First-principles data

compound, system, theory, remark, result
step acac + O → CH3C(O)CHC(CH2)O + OH with all species adsorbed on platinum (111), acac: acetylacetonate, harmonic transition-state theory on rev-vdW-DF2, "this method missed its lab check on barriers; the barrier may be too low, as DFT didn't follow the whole path", "lg(k_f/s⁻¹) at 200 °C, site-normalised, unit coverages 4.2; lg(k_f/s⁻¹) at 300 °C, site-normalised, unit coverages 5.7; lg(k_f/s⁻¹) at 400 °C, site-normalised, unit coverages 6.8; log10(k_rev/s⁻¹) at 300 °C, per site at unit coverages 3.4"
dissociation of adsorbed SiH2Cl2 into adsorbed SiHCl2 and H on Co/Si-terminated CoSi(100) with 8.5 preadsorbed Cl atoms per nm², lateral cell area: 1.17 nm², harmonic transition-state theory on rev-vdW-DF2, this method missed its lab check on clean surfaces' barriers; the surface itself rearranges; it may split as it lands; getting through the layer probably has a higher barrier, log10 of the forward rate coefficient in s⁻¹ at 200 °C 0.3; log10 of the forward rate coefficient in s⁻¹ at 300 °C 2.2; log10 of the forward rate coefficient in s⁻¹ at 400 °C 3.6
the reaction Co(tmeda)Cl* → Co(tmeda)* + Cl* on Si-terminated CoSi2(111), tmeda: tetramethylethylenediamine, harmonic transition-state theory on rev-vdW-DF2, this method missed its lab check on barriers; no saddle was found on the path, "log10 of the forward rate coefficient in s⁻¹ at 200 °C 12.3; log10 of the forward rate coefficient in s⁻¹ at 300 °C 12.6; log10 of the forward rate coefficient in s⁻¹ at 400 °C 12.8; log10(k_rev/s⁻¹) at 300 °C, per site at unit coverages 9.1"
"H-transfer step from adsorbed CH2N to the Ni(111) surface, CH2N* → HCN* + H*", -, harmonic transition-state theory on optB88-vdW//rev-vdW-DF2, the same calculation in rev-vdW-DF2 missed its lab check on barriers, "log10 of the forward rate coefficient in s⁻¹ at 200 °C 4.5; log10 of the forward rate coefficient in s⁻¹ at 300 °C 6.0; log10 of the forward rate coefficient in s⁻¹ at 400 °C 7.1; log10(k_rev/s⁻¹) at 300 °C, per site at unit coverages 4.7"
the reaction N2H4* → 2 NH2* on Rh(111) precovered with 3.0 CH2CHCH2 per nm², 1.01 nm² cell, harmonic transition-state theory on rev-vdW-DF2, this method missed its lab check on clean surfaces' barriers, "log10 of the forward rate coefficient in s⁻¹ at 200 °C 9.6; log10 of the forward rate coefficient in s⁻¹ at 300 °C 10.0; log10 of the forward rate coefficient in s⁻¹ at 400 °C 10.4; log10(k_rev/s⁻¹) at 300 °C, per site at unit coverages -2.3"
step in which adsorbed CH2CH and adsorbed O react to give adsorbed CH2C and adsorbed OH on Ir(111), -, harmonic transition-state theory on rev-vdW-DF2, this method missed its lab check on barriers, "lg(k_f/s⁻¹) at 200 °C, site-normalised, unit coverages 1.5; lg(k_f/s⁻¹) at 300 °C, site-normalised, unit coverages 3.6; lg(k_f/s⁻¹) at 400 °C, site-normalised, unit coverages 5.1; log10(k_rev/s⁻¹) at 300 °C, per site at unit coverages 1.7"
reaction H2* + F* → HF* + H* on Ru/Si-terminated CsCl-type RuSi(110), -, harmonic transition-state theory on optB88-vdW//rev-vdW-DF2, the same calculation in rev-vdW-DF2 missed its lab check on barriers, "lg(k_f/s⁻¹) at 200 °C, site-normalised, unit coverages 1.6; lg(k_f/s⁻¹) at 300 °C, site-normalised, unit coverages 3.5; lg(k_f/s⁻¹) at 400 °C, site-normalised, unit coverages 4.9; log10(k_rev/s⁻¹) at 300 °C, per site at unit coverages 9.4"
CH2N* → CH2* + N* on the Si-terminated NiSi2(111) surface, -, harmonic transition-state theory on optB88-vdW//rev-vdW-DF2, the same calculation in rev-vdW-DF2 missed its lab check on barriers, "log10 of the forward rate coefficient in s⁻¹ at 200 °C -3.8; log10 of the forward rate coefficient in s⁻¹ at 300 °C -0.9; log10 of the forward rate coefficient in s⁻¹ at 400 °C 1.1; log10(k_rev/s⁻¹) at 300 °C, per site at unit coverages 6.8"
the reaction CH2NH2* → CH2* + NH2* on Ru(0001), -, harmonic transition-state theory on RPBE//rev-vdW-DF2, -, "log10 of the forward rate coefficient in s⁻¹ at 200 °C 3.2; log10 of the forward rate coefficient in s⁻¹ at 300 °C 5.2; log10 of the forward rate coefficient in s⁻¹ at 400 °C 6.6; log10(k_rev/s⁻¹) at 300 °C, per site at unit coverages 0.6"
reaction Al(CH3CH(CH2)CH3)(N(CH3)2)* → Al(CH3CH(CH2)CH3)* + N(CH3)2* on Al-terminated Al3Ta(110), -, harmonic transition-state theory on rev-vdW-DF2, this method missed its lab check on barriers, "log10 of the forward rate coefficient in s⁻¹ at 200 °C 3.0; log10 of the forward rate coefficient in s⁻¹ at 300 °C 4.8; log10 of the forward rate coefficient in s⁻¹ at 400 °C 6.1; log10(k_rev/s⁻¹) at 300 °C, per site at unit coverages 9.1"
the reaction MoO2Cl* → MoOCl* + O* on Mo(110) precovered with 8.0 O per nm², 1.12 nm² cell, harmonic transition-state theory on RPBE//rev-vdW-DF2, "the layer rearranges into a higher form than its reference, and a lower one may exist; the barrier may be too high, as the path starts above the reactants' lowest state; the saddle has no imaginary mode on a rigid slab", log10 of the forward rate coefficient in s⁻¹ at 200 °C 3.6; log10 of the forward rate coefficient in s⁻¹ at 300 °C 5.2; log10 of the forward rate coefficient in s⁻¹ at 400 °C 6.3
"surface reaction Ti(CH3)(ads) + H(ads) → Ti(ads) + CH4(ads) on TiN(100), N/Ti-terminated", -, harmonic transition-state theory on optB88-vdW//rev-vdW-DF2, "the same calculation in rev-vdW-DF2 missed its lab check on barriers; the saddle is only one stage's, and another may be higher; a lower minimum lies just before the saddle; DFT didn't follow the whole path", "lg(k_f/s⁻¹) at 200 °C, site-normalised, unit coverages 10.1; lg(k_f/s⁻¹) at 300 °C, site-normalised, unit coverages 10.7; lg(k_f/s⁻¹) at 400 °C, site-normalised, unit coverages 11.1"
CH2CHCH* → CHCHCH* + H* on the Si-terminated TaSi2(10-12) surface, -, harmonic transition-state theory on rev-vdW-DF2, this method missed its lab check on barriers, "log10 of the forward rate coefficient in s⁻¹ at 200 °C 6.9; log10 of the forward rate coefficient in s⁻¹ at 300 °C 7.9; log10 of the forward rate coefficient in s⁻¹ at 400 °C 8.7; log10(k_rev/s⁻¹) at 300 °C, per site at unit coverages 3.8"
surface reaction Ta(HI)NI2* → TaNI2* + HI* on the N termination of ε-phase TaN(10-11), -, harmonic transition-state theory on optB88-vdW//rev-vdW-DF2, the same calculation in rev-vdW-DF2 missed its lab check on barriers; the saddle is mainly another motion than the bond's breaking; further bonds break past the saddle, "log10 of the forward rate coefficient in s⁻¹ at 200 °C 9.0; log10 of the forward rate coefficient in s⁻¹ at 300 °C 9.6; log10 of the forward rate coefficient in s⁻¹ at 400 °C 10.0; log10(k_rev/s⁻¹) at 300 °C, per site at unit coverages 4.0"
surface reaction HI* + O* → OH* + I* on the Al/Sc-terminated Al3Sc(111) surface, -, harmonic transition-state theory on r2SCAN+rVV10//rev-vdW-DF2, the same calculation in rev-vdW-DF2 missed its lab check on barriers, "lg(k_f/s⁻¹) at 200 °C, site-normalised, unit coverages 10.4; lg(k_f/s⁻¹) at 300 °C, site-normalised, unit coverages 10.6; lg(k_f/s⁻¹) at 400 °C, site-normalised, unit coverages 10.8; log10(k_rev/s⁻¹) at 300 °C, per site at unit coverages 4.7"
the reaction CH4* → CH3* + H* on Al-terminated RuAl(100) precovered with 7.4 CH3 per nm², 1.07 nm² cell, harmonic transition-state theory on RPBE//rev-vdW-DF2, "the layer rearranges into a higher form than its reference, and a lower one may exist", "log10 of the forward rate coefficient in s⁻¹ at 200 °C -15.7; log10 of the forward rate coefficient in s⁻¹ at 300 °C -11.3; log10 of the forward rate coefficient in s⁻¹ at 400 °C -8.2; log10(k_rev/s⁻¹) at 300 °C, per site at unit coverages 4.1; log10 of the reactive sticking coefficient at 300 °C, neglecting site blocking by the layer -24.3"
the reaction cyclo[CH2CHCHCHCHCH]* → CH2CHCHCHCHCH* on Cu(111), -, harmonic transition-state theory on r2SCAN+rVV10//rev-vdW-DF2, the same calculation in rev-vdW-DF2 missed its lab check on barriers, log10 of the forward rate coefficient in s⁻¹ at 200 °C -4.0; log10 of the forward rate coefficient in s⁻¹ at 300 °C -1.0; log10 of the forward rate coefficient in s⁻¹ at 400 °C 1.1; log10 k_r (s⁻¹) for the reverse reaction at 300 °C 3.6
the reaction HCN* → CN* + H* on Sc/Si-terminated ScSi(010) (axes c < a < b), -, harmonic transition-state theory on rev-vdW-DF2, this method missed its lab check on barriers; the program warned about an electronic state, "log10 of the forward rate coefficient in s⁻¹ at 200 °C 8.7; log10 of the forward rate coefficient in s⁻¹ at 300 °C 9.5; log10 of the forward rate coefficient in s⁻¹ at 400 °C 10.1; log10(k_rev/s⁻¹) at 300 °C, per site at unit coverages 2.9; log10 of the probability of reaction per surface impingement from the gas at 300 °C 0.0"
dissociation of adsorbed SiO into adsorbed O and Si on the Al-terminated γ-TiAl(110) surface, -, harmonic transition-state theory on rev-vdW-DF2, this method missed its lab check on barriers; the saddle has no imaginary mode on a rigid slab, "log10 of the forward rate coefficient in s⁻¹ at 200 °C 12.5; log10 of the forward rate coefficient in s⁻¹ at 300 °C 12.6; log10 of the forward rate coefficient in s⁻¹ at 400 °C 12.6; log10(k_rev/s⁻¹) at 300 °C, per site at unit coverages 7.3; log10 of the probability of reaction per surface impingement from the gas at 300 °C 0.0"
"SiClF2* ⟶ SiF2* + Cl* at the Si-terminated (011) facet of RhSi (MnP structure type, lattice constants b < a < c)", -, harmonic transition-state theory on optB88-vdW//rev-vdW-DF2, the same calculation in rev-vdW-DF2 missed its lab check on barriers; no saddle was found on the path, "log10 of the forward rate coefficient in s⁻¹ at 200 °C 12.9; log10 of the forward rate coefficient in s⁻¹ at 300 °C 13.0; log10 of the forward rate coefficient in s⁻¹ at 400 °C 13.1; log10(k_rev/s⁻¹) at 300 °C, per site at unit coverages 8.7"
reaction Ni(Cp)* → Ni* + (Cp)* on Ni-terminated δ-Ni2Si(100) (axes b < a < c), -, harmonic transition-state theory on rev-vdW-DF2, this method missed its lab check on barriers; the saddle has no imaginary mode on a rigid slab, "log10 of the forward rate coefficient in s⁻¹ at 200 °C 6.6; log10 of the forward rate coefficient in s⁻¹ at 300 °C 7.8; log10 of the forward rate coefficient in s⁻¹ at 400 °C 8.6; log10(k_rev/s⁻¹) at 300 °C, per site at unit coverages 10.2"
surface reaction Cp(ads) → CHCHCHCHCH(ads) on Co(0001), -, harmonic transition-state theory on rev-vdW-DF2, this method missed its lab check on barriers, log10 of the forward rate coefficient in s⁻¹ at 200 °C 4.8; log10 of the forward rate coefficient in s⁻¹ at 300 °C 6.2; log10 of the forward rate coefficient in s⁻¹ at 400 °C 7.1; log10 k_r (s⁻¹) for the reverse reaction at 300 °C 8.2
MoO2I2* → MoOI2* + O* on the Si-terminated Mo5Si3(110) surface, -, harmonic transition-state theory on RPBE//rev-vdW-DF2, it probably has a faster way to split, "log10 of the forward rate coefficient in s⁻¹ at 200 °C 7.2; log10 of the forward rate coefficient in s⁻¹ at 300 °C 8.1; log10 of the forward rate coefficient in s⁻¹ at 400 °C 8.8; log10(k_rev/s⁻¹) at 300 °C, per site at unit coverages 0.9; log10 of the probability of reaction per surface impingement from the gas at 300 °C 0.0"
CH3C(CH2)N(a) → CH3CCH2(a) + N(a) on the Al-terminated (001) face of θ-CuAl2, -, harmonic transition-state theory on RPBE//rev-vdW-DF2, -, "log10 of the forward rate coefficient in s⁻¹ at 200 °C 2.0; log10 of the forward rate coefficient in s⁻¹ at 300 °C 3.9; log10 of the forward rate coefficient in s⁻¹ at 400 °C 5.2; log10(k_rev/s⁻¹) at 300 °C, per site at unit coverages -0.3"
reaction Mo((CH3)3CN)2(N(CH3)2)2* + H* → Mo((CH3)3CN)2(N(CH3)2)* + HN(CH3)2* on Si-terminated tetragonal MoSi2(112), -, harmonic transition-state theory on r2SCAN+rVV10//rev-vdW-DF2, "the same calculation in rev-vdW-DF2 missed its lab check on barriers; the barrier may be far too high, as the path may not begin at the reactant's lowest pose", "lg(k_f/s⁻¹) at 200 °C, site-normalised, unit coverages -4.0; lg(k_f/s⁻¹) at 300 °C, site-normalised, unit coverages -0.9; lg(k_f/s⁻¹) at 400 °C, site-normalised, unit coverages 1.3; log10(k_rev/s⁻¹) at 300 °C, per site at unit coverages -10.7"
dissociation step Mo(NH3)(CO)5(ad) → Mo(NH3)(CO)4(ad) + CO(ad) on β-Mo2N(001) with mixed Mo/N termination, -, harmonic transition-state theory on optB88-vdW//rev-vdW-DF2, the same calculation in rev-vdW-DF2 missed its lab check on barriers; an earlier saddle may be higher; the saddle is mainly another motion than the bond's breaking, "log10 of the forward rate coefficient in s⁻¹ at 200 °C 7.5; log10 of the forward rate coefficient in s⁻¹ at 300 °C 8.5; log10 of the forward rate coefficient in s⁻¹ at 400 °C 9.1; log10(k_rev/s⁻¹) at 300 °C, per site at unit coverages -0.5"
dissociation of adsorbed CH3CHCH2N(CH3)CH3 into adsorbed CH3N(CH3)CH2CHCH2 and H on the Ni/Si-terminated NiSi(111) surface, -, harmonic transition-state theory on r2SCAN+rVV10//rev-vdW-DF2, the same calculation in rev-vdW-DF2 missed its lab check on barriers, "log10 of the forward rate coefficient in s⁻¹ at 200 °C -3.6; log10 of the forward rate coefficient in s⁻¹ at 300 °C -0.7; log10 of the forward rate coefficient in s⁻¹ at 400 °C 1.4; log10(k_rev/s⁻¹) at 300 °C, per site at unit coverages -3.0"
Hf(NH)* → HfN* + H* on the Hf/N-terminated HfN(100) surface, -, harmonic transition-state theory on optB88-vdW//rev-vdW-DF2, "the same calculation in rev-vdW-DF2 missed its lab check on barriers; the program warned about an electronic state; the barrier may be too low, as DFT didn't follow the whole path", "log10 of the forward rate coefficient in s⁻¹ at 200 °C 3.2; log10 of the forward rate coefficient in s⁻¹ at 300 °C 4.8; log10 of the forward rate coefficient in s⁻¹ at 400 °C 5.9; log10(k_rev/s⁻¹) at 300 °C, per site at unit coverages 3.6"
reaction Ti(CH3)(Cp)* → Ti(CH3)* + (Cp)* on Si-terminated TiSi(210) (axes b < c < a), -, harmonic transition-state theory on rev-vdW-DF2, this method missed its lab check on barriers; the saddle has no imaginary mode on a rigid slab; DFT didn't follow the whole path, "log10 of the forward rate coefficient in s⁻¹ at 200 °C -5.6; log10 of the forward rate coefficient in s⁻¹ at 300 °C -2.4; log10 of the forward rate coefficient in s⁻¹ at 400 °C -0.1; log10(k_rev/s⁻¹) at 300 °C, per site at unit coverages 10.0"
surface reaction Al(acac)(CH3)2(ads) → Al(CH3)2(ads) + acac(ads) on IrAl(110) with Al/Ir termination, acac: acetylacetonate, harmonic transition-state theory on r2SCAN+rVV10//rev-vdW-DF2, "the same calculation in rev-vdW-DF2 missed its lab check on barriers; a bond is so stretched that an adsorbate may be little more than its pieces; the saddle has no imaginary mode on a rigid slab; the barrier may be far too high, as the path may not begin at the reactant's lowest pose; DFT didn't follow the whole path", log10 of the forward rate coefficient in s⁻¹ at 200 °C 0.2; log10 of the forward rate coefficient in s⁻¹ at 300 °C 2.7; log10 of the forward rate coefficient in s⁻¹ at 400 °C 4.5
reaction W((CH3)3CN)(N(CH3)2)* → W((CH3)3CN)* + N(CH3)2* on Si-terminated tetragonal WSi2(112), -, harmonic transition-state theory on rev-vdW-DF2, this method missed its lab check on barriers, "log10 of the forward rate coefficient in s⁻¹ at 200 °C 8.0; log10 of the forward rate coefficient in s⁻¹ at 300 °C 9.0; log10 of the forward rate coefficient in s⁻¹ at 400 °C 9.7; log10(k_rev/s⁻¹) at 300 °C, per site at unit coverages 7.4"
reaction Ir(Me-amd)* → Ir* + Me-amd* on Si-terminated IrSi(011) (axes b < a < c), "Me-amd: N,N'-dimethylacetamidinate", harmonic transition-state theory on optB88-vdW//rev-vdW-DF2, the same calculation in rev-vdW-DF2 missed its lab check on barriers, "log10 of the forward rate coefficient in s⁻¹ at 200 °C 3.9; log10 of the forward rate coefficient in s⁻¹ at 300 °C 5.4; log10 of the forward rate coefficient in s⁻¹ at 400 °C 6.4; log10(k_rev/s⁻¹) at 300 °C, per site at unit coverages 8.0"